Calculated properties

Within PBEsol+DMFT, RhRuBa$_{2}$Ge$_{2}$ (P-4m2, #115) is found to have a long-time d-shell moment in the paramagnet (maximum over sites) of 0.046 Bohr magnetons, a maximum instantaneous local moment of a d shell of 1.430 Bohr magnetons and a quasi-particle mass in units of the bare band mass of 1.043.

Sr2CuO3 (Immm) (+1% uniaxial strain along [001]) was studied in PBEsol+DMFT (remark: doubtful: the run may have ended in a false, metastable or unconverged electronic or spin state), where its long-time d-shell moment in the paramagnet (maximum over sites) equals 0.151 Bohr magnetons and its quasi-particle mass in units of the bare band mass equals 1.666.

BiCuO4 (Cmmm) (+0.5% biaxial strain in the (001) plane) was studied in PBEsol+DMFT, where its long-time d-shell moment in the paramagnet (maximum over sites) equals 0.334 Bohr magnetons, its maximum instantaneous local moment of a d shell equals 0.990 Bohr magnetons and its quasi-particle mass in units of the bare band mass equals 1.532.

Within PBEsol+DMFT, TiS (P63/mmc) is found to have a long-time d-shell moment in the paramagnet (maximum over sites) of 0.203 Bohr magnetons, a maximum instantaneous local moment of a d shell of 1.621 Bohr magnetons and a quasi-particle mass in units of the bare band mass of 1.284.